According to r²SCAN+rVV10, the reaction O-[C3H9Si]* + HfI4 → O-HfI3* + [C3H9Si]I at a full inhibitor layer of (dimethylamino)trimethylsilane (bound by SiMe3(NMe2) + H* → SiC3H9* + C2H7N; 2.8 per nm²), less one molecule per cell, on amorphous SiO$_{2}$ with 4.1×10¹⁴ OH/cm² (1.45 nm² supercell) (remark: not checked against measurements; an unconfirmed saddle; one patch of a glass that a learned potential made; the slab has a lower form) has an apparent barrier (transition state vs. separated reactants) of 1.56 eV and an activation energy E$_{a}$ referenced to the adsorbed state of 2.26 eV. At the HSE06-D3(BJ)//r²SCAN+rVV10 level, the reaction Mo(C6H6)2 → Mo(C6H6)* + C6H6 at a full inhibitor layer of acetic acid (bound by AcOH + NH2* → C2H3O2* + NH3; 4.3 per nm²) on amorphous Si$_{3}$N$_{4}$ surface with 4.3 NH$_{2}$ nm⁻² and 4.3 NH nm⁻² (1.16 nm² supercell) (remark: not checked against measurements; a structure isn't fully relaxed; from a constrained structure, not a true saddle; its edge-sharing tetrahedra may be unusually reactive; one patch of a glass that a learned potential made; the slab has a lower form; the true top may be higher) shows an apparent barrier (transition state vs. separated reactants) of 0.54 eV and a ΔE$_{TS}$ = E$_{TS}$(with inhibitor) − E$_{TS}$(without inhibitor), best site on each surface of -0.54 eV. According to optB88-vdW//r²SCAN+rVV10, the reaction Hf(NEtMe)4 → Hf(NEtMe)3* + NEtMe* (Hf(NEtMe)4 = tetrakis(ethylmethylamido)hafnium) at a full inhibitor layer of butanethiol (bound by BuSH → C4H9S* + ½ H2; 5.7 per nm²) on clean Ru(0001) (1.57 nm² supercell) (remark: not checked against measurements; a surface atom is drawn up, over an unknown barrier; the top may be a constrained point on the way into the layer) has an apparent barrier (transition state vs. separated reactants) of 6.66 eV and a ΔE$_{TS}$ = E$_{TS}$(with inhibitor) − E$_{TS}$(without inhibitor), best site on each surface of 8.97 eV. According to r²SCAN+rVV10, the reaction Hf(NMe2)4 → C8H23HfN4* + H* (by C-H scission; Hf(NMe2)4 = tetrakis(dimethylamido)hafnium) at a full inhibitor layer of butylamine (bound by BuNH2 → C4H10N* + ½ H2; 6.1 per nm²), less one molecule per cell, on clean W(110) (1.48 nm² supercell) (remark: not checked against measurements; from a constrained structure, not a true saddle) has an apparent barrier (transition state vs. separated reactants) of 4.27 eV, an activation energy E$_{a}$ referenced to the adsorbed state of 4.90 eV and a ΔE$_{TS}$ = E$_{TS}$(with inhibitor) − E$_{TS}$(without inhibitor), best site on each surface of 7.89 eV. At the r²SCAN+rVV10 level, the reaction Ru(EtCp)2 → C14H17Ru* + H* (by C-H scission, on the surface's metal atoms; Ru(EtCp)2 = bis(ethylcyclopentadienyl)ruthenium) at a full inhibitor layer of butyltrihydroxysilane (bound by Si(nBu)(OH)3 → SiC4H11O3* + ½ H2; 5.6 per nm²) on bare TiN(100) (1.78 nm² cell) (remark: not checked against measurements; a surface atom is drawn up, over an unknown barrier; from a constrained structure, not a true saddle) shows an apparent barrier (transition state vs. separated reactants) of 8.48 eV and a ΔE$_{TS}$ = E$_{TS}$(with inhibitor) − E$_{TS}$(without inhibitor), best site on each surface of 8.15 eV. At the r²SCAN+rVV10 level, the reaction O-H* + HfCp(NMe2)3 → O-Hf(C5H5)(NMe2)2* + HNMe2 (HfCp(NMe2)3 = (cyclopentadienyl)tris(dimethylamido)hafnium) at a full inhibitor layer of CF3COOH (bound by CF3COOH + OH* → C2O2F3* + H2O; 4.2 per nm²) on amorphous HfO$_{2}$ with 6.7×10¹⁴ OH/cm² (1.19 nm² supercell) (remark: not checked against measurements; an unconfirmed saddle; one patch of a glass that a learned potential made) shows an apparent barrier (transition state vs. separated reactants) of 0.90 eV, an activation energy E$_{a}$ referenced to the adsorbed state of 1.66 eV and a ΔE$_{TS}$ = E$_{TS}$(with inhibitor) − E$_{TS}$(without inhibitor), best site on each surface of 2.63 eV.